Computed values

Cu2MnI4 in I-42m was studied in HSEsol, where its computed minimum vertical gap between the valence and conduction bands equals 3.20 eV, its density equals 5.21 g/cm³ and its E_compound − E_competing phases equals 29 meV atom⁻¹. Within r2SCAN meta-GGA, the ErMg₃Ni₈(101̄7) surface in R3m, No. 160 (non-spin-polarized) is found to have an E_surf of 1.9 J/m^2. BaAl₂SiS₆ in P1, No. 1 was studied in HSE06 hybrid DFT, where its computed minimum vertical gap between the valence and conduction bands equals 4.01 eV, its density equals 2.94 g/cm³ and its E_compound − E_competing phases equals 20 meV atom⁻¹. the AlN(110) surface in F4̄3m, No. 216 was studied in r²SCAN+rVV10, where its E_surf equals 2.7 J/m^2. Within r2SCAN meta-GGA, YNi₅Ga₇ in Imm2, No. 44 is found to have a formation energy of -0.5 eV per atom. Measurements on YN (Fm-3m) find a density of 5.9 g/cm³ (cubic, theoretical (fully dense) density) and a cohesive energy of 1197 kJ/mol (heats of formation). Within r2SCAN meta-GGA, rock-salt YN in Fm-3m is found to have a density of 5.83 g/cm³, an E_compound − E_competing phases of -334 meV atom⁻¹ and a cohesive energy per atom of 6.41 eV per atom. Within r²SCAN+rVV10, ordered CdTe₀.₂₅S₀.₇₅ in Pmn2₁, No. 31 is found to have a compression modulus of 57 GPa. diamond cubic Si in Fd-3m was studied in r2SCAN meta-GGA, where its total magnetic moment per atom equals 0.0 μB/atom.